Calculated properties

At the rev-vdW-DF2 level, NbMo₃S₇Se (P3m1) ((0001)-plane biaxial strain: +1%, cell clamped out of plane) (remark: doubtful) shows a density of electronic states g(E) within roughly 0.4 eV on either side of the Fermi level of 0.191 states/eV per atom.
According to DFT-PBEsol, Ru₅GeSi₂ (P2/m) ((100) in-plane biaxial strain of -2%) (remark: doubtful: the average over energy may be far from the value at the Fermi level itself, and can even change the other way) has a density of electronic states g(E) within roughly 0.4 eV on either side of the Fermi level of 0.739 states/eV per atom.
According to DFT (r2SCAN), CoWP (cobalt tungsten phosphide) (Pnma) (+2.4% shear deformation between [010] and [001]) has a density of electronic states g(E) within roughly 0.4 eV on either side of the Fermi level of 0.556 states/eV per atom, a strain energy per atom of 2.702 meV atom⁻¹ and a stress in shear of 2.990 GPa.
According to DFT-PBEsol, VTaC₂ (vanadium tantalum carbide) (P6̄) ((112̄0) in-plane biaxial strain of -2.4%) (remark: doubtful: the average over energy may be far from the value at the Fermi level itself, and can even change the other way) has a density of electronic states g(E) within roughly 0.4 eV on either side of the Fermi level of 0.570 states/eV per atom.